Simulation summary

* GeO6SiTi (P2, No. 3): AM05 conduction-band effective mass 2.65 m0